First-principles data

* clean Rh(111) surface, Cl atom (in Cl3MoO; bonded to Mo, and to 2 Rh of the surface) of the adsorbed product of the step MoOCl4 → MoOCl3* + Cl*, coverage 1.01 per nm²: r²SCAN+rVV10 (remark: the product may have lower forms) d(Cl–Mo) 2.63 angstrom, shortest Cl–Rh bond length to the surface 2.47 angstrom, distance from Cl to the farthest surface Rh atom bonded to it 2.53 angstrom, z coordinate relative to the highest non-hydrogen atom of the slab without adsorbate 2.1 angstrom